DFT results

SrCu5 in P6/mmm, ε_biaxial = +3%, strain plane (0001)
functional: revPBE+D3(BJ)
DOS within ~0.4 eV of EF: 0.406 states/eV per atom

hcp In in P63/mmc, Cd substituting for In, 4.17% Cd
functional: DFT-r2SCAN
DOS within ~0.4 eV of EF: 0.444 states/eV per atom

WMo3 in Cmmm, Ta_Mo center (next to 8 Mo), 16.7% Ta doping
functional: DFT-PBE
DOS within ~0.4 eV of EF: 0.524 states/eV per atom

ZrNbO4 in P-4m2, N_O center (next to 2 Nb), 1-in-16 replacement
functional: DFT-PBE
remark: doubtful
DOS within ~0.4 eV of EF: 0.412 states/eV per atom